1. monoclinic AlBNP (Cm): PBEsol volume 12 Å³/atom
2. CdZn2S3 (I-4m2): MACE-MPA-0 (machine-learned potential) volume 22 Å³/atom
3. tetragonal CNZr$_2$ (P4/mmm): PBEsol volume 12 Å³/atom
4. Zn4Te3S (P-43m): PBE volume 27 Å³/atom
5. trigonal Al$_3$In$_2$N$_9$Sc$_3$Y (P31m): PBEsol volume 11 Å³/atom
6. orthorhombic NbSi$_4$Ti (F222): SevenNet-l3i5 (machine-learned potential) volume 14 Å³/atom
7. anti-CdI2-type dititanium oxide: LDA volume 12 Å³/atom
8. tetragonal Ga$_2$InSn$_3$ (I$\bar{4}$m2): r2SCAN volume 25 Å³/atom